First-principles data

r2SCAN run on Pt2Pb3Se2Te3 (R3m) finished: DOS within ~0.2 eV of EF = 0.339 states/eV per atom
r2SCAN run on Sr3PbSe4 (P4/mmm), +1% biaxial strain in the (001) plane, other dimensions held (remark: without LO-TO splitting) finished: highest optical phonon frequency at Γ = 160 cm⁻¹
r2SCAN run on GaMnV (I4mm, no. 107), uniaxial strain ε = +1.5% along [001] finished: DOS within ~0.2 eV of EF = 0.961 states/eV per atom, average band velocity magnitude at EF = 2.382 10⁵ m/s, E(ε) − E(0) = 1.601 meV atom⁻¹, uniaxial stress (tension positive) = 2.767 GPa
r2SCAN+rVV10 run on ZnCuIr2 (P4mm, no. 99), uniaxial strain ε = +1.5% along [100] finished: DOS within ~0.2 eV of EF = 0.743 states/eV per atom, average band velocity magnitude at EF = 3.607 10⁵ m/s, E(ε) − E(0) = 2.484 meV atom⁻¹, uniaxial stress (tension positive) = 3.420 GPa
HSE06+BSE run on HZnOF (Pnma) finished: Eb^exc of the direct-exciton ground state = 0.761 eV, energy of the lowest optically active exciton = 4.065 eV, refractive index n at 589 nm with electron-hole interaction = 1.646
r2SCAN run on Be2SnSiP4 (I-4), +1% biaxial strain in the (001) plane (remark: without LO-TO splitting) finished: highest optical phonon frequency at Γ = 587 cm⁻¹
r2SCAN run on In3MgBa2 (Cm, no. 8), pressure: 1.5 GPa (remark: without LO-TO splitting) finished: highest optical phonon frequency at Γ = 225 cm⁻¹
rVV10 run on Y2S2BrI (Pmm2, no. 25) finished: electron effective mass m* = 0.72 m_e
PBEsol run on HfGe2 (Cmcm), -1% uniaxial strain along [001] finished: lowest optical-branch frequency at the BZ center (negative for an imaginary mode) = 79.45 cm⁻¹
r2SCAN run on Hf2ZrTiO8 (Cmm2), +2.4% biaxial strain in the (001) plane finished: E(ε) − E(0) = 15.61 meV atom⁻¹, ⟨σ∥⟩ (tension positive) = 8.310 GPa
PET-OMat-S (machine-learned potential) run on In4PN3 (P-43m, no. 215) finished: Tr(κL)/3 at room temperature = 29.44 W/(m·K), lattice thermal conductivity (κxx + κyy + κzz)/3 at room temperature with one isotope per element = 29.55 W/(m·K)
r2SCAN run on ZnSr3 (P4/mmm, no. 123) finished: e-ph resistivity at room temperature (I ∥ ab) = 28.73 μΩ cm, c-axis resistivity due to electron-phonon scattering at room temperature = 19.37 μΩ cm, λep = 0.242, 300 K electron mean free path = 11.21 nm
r2SCAN run on PtRb2F6 (Fm-3m, no. 225) finished: average volume per atom = 17 Å^3/atom
r2SCANh run on Al2AsSb (P-4m2, no. 115), +2.4% equibiaxial strain in (001) finished: calculated lowest direct bandgap = 1.379 eV, E(ε) − E(0) = 9.139 meV atom⁻¹, ⟨σ∥⟩ (tension positive) = 2.346 GPa
PBEsol run on normal spinel SnMg2O4 finished: average volume per atom = 11 Å^3/atom
PBEsol run on Al2InGa4N7 (R3m, no. 160) finished: bulk modulus B0 = 231 GPa
PET-OMAD-S (machine-learned potential) run on CsGaH2 (Cmcm) finished: average volume per atom = 22 Å^3/atom
r2SCAN run on PbKSb (P6_3mc, no. 186) finished: lattice constant a = 4.576 Å, lattice constant c = 12.68 Å, crystal density = 5.315 g/cm^3, mean nearest-neighbour distance = 3.172 Å
MS-B86bl run on InTa7 (Fm-3m, no. 225), cell parameters taken from Zr7In finished: calculated band gap = 0.0 eV
N12 run on CuAl3 (C2/c) finished: average volume per atom = 15 Å^3/atom
r2SCAN run on ZnMgO2 (Pmmn, no. 59), +1% equibiaxial strain in (100) finished: average volume per atom = 10 Å^3/atom
LDA run on CuW2 (P-3m1, no. 164) finished: average volume per atom = 14 Å^3/atom
HSE06 run on Zn2Sc2Ba (Cmmm, no. 65) finished: calculated band gap = 0.0 eV
r2SCAN run on TiGeSi2O8 (Immm, no. 71), +1.6% equibiaxial strain in (001) finished: E(ε) − E(0) = 11.02 meV atom⁻¹, ⟨σ∥⟩ (tension positive) = 12.09 GPa